We ran r²SCAN on the (10-10) surface of Ba2MgAu6Al in R-3m (7.9 Å film) and found that its work function Φ is 3.68 eV. We ran PBEsol on Zn-site Pd (Pd_Zn) in stannite-type CZTS (substitution level 1/4) (remark: doubtful: the moment doesn't fit the electron count, so bands are partly filled on this k-mesh) and found that its net spin magnetisation per cell is 0.593 μB and its largest single-site spin moment (m_max) is 0.145 μB. When CaLaPTe in R3m is calculated with r²SCAN+SOC (remark: doubtful: it includes the strain energy of another functional's geometry), the E_f is -1.82 eV per atom. When Sn substituting for Ge in BaAl2Ge2 in I4/mmm (1 in 10) is calculated with r²SCAN (remark: doubtful: it includes the strain energy of another functional's geometry), the substitution energy is 0.49 eV. When a neutral Sb vacancy (4-fold site) in Nb4Co5Sb5 in I-4 (28-atom cell) is calculated with r²SCAN+rVV10, the net spin magnetisation per cell is 1 μB and the largest single-site spin moment (m_max) is 0.257 μB. We ran PET-OMat-S (machine-learned potential) on Nb substituting for Mo in Ti4MoCu3 in P4/mmm (1 in 4) and found that its substitution energy is 0.56 eV. We ran HSE12 on rhombohedral Pb₄S₂SeTe(101̄0) surface in R3̄m, #166 (5.0 Å thick film) (remark: doubtful: it includes the strain energy of another functional's geometry) and found that its γ_surf is 0.24 J/m². When Br-site Te (Te_Br) in hexagonal BrF₂Rb in P6₃/mmc, #194 (substitution level 1/8) is calculated with r²SCAN, the computed largest Eg near the Fermi energy is 1.509 eV and the computed ε(lowest unoccupied) − ε(highest occupied) is 0.000 eV. We ran HISS on an isolated sheet of monoclinic GaI₄Y in C2/m, #12 (1-layer slab) (remark: doubtful) and found that its electron effective mass m* is 0.63 m₀. We ran r²SCAN+D3(BJ) on an isolated sheet of monoclinic Pt₃S₅Se₅Ti₂ in Cm, #8 (2 layers thick) and found that its mean NN distance is 2.416 Å, its vertical height h between the lowest and highest atoms is 9.130 Å and its average interlayer spacing is 5.810 Å. When InGaB2As3Sb in P1 is calculated with LDA+SOC, the DOS near EF (about ±0.4 eV) is 0.128 states/eV per atom. When a (0001) film of Li (about 15 Å thick, with Mg for the outermost Li) is calculated with r²SCAN, the work function Φ is 3.98 eV. When a neutral V vacancy in V2W3N5 in P-6m2 (40-atom cell, from the pure elements) is calculated with OFR2 (remark: doubtful: it includes the strain energy of another functional's geometry), the E_form is 3.20 eV. When Sn-site Al (Al_Sn) in orthorhombic Ag₂FeS₄Sn in Fmm2, #42 (substitution level 1/4) is calculated with PBEsol (remark: doubtful), the net spin magnetisation per cell is 0.088 μB and the largest single-site spin moment (m_max) is 3.156 μB. When orthorhombic CaCuO₂(001) surface in Cmcm, #63 (5.7 Å thick film) is calculated with PBEsol, the γ_surf is 1.17 J/m². We ran HSE06 on a neutral Al vacancy (V_Al) (14-fold site) in tetragonal Al₃CuPd₄ in P4/mmm, #123 (supercell size: 32 atoms) and found that its DOS near EF (about ±0.4 eV) is 0.268 states/eV per atom.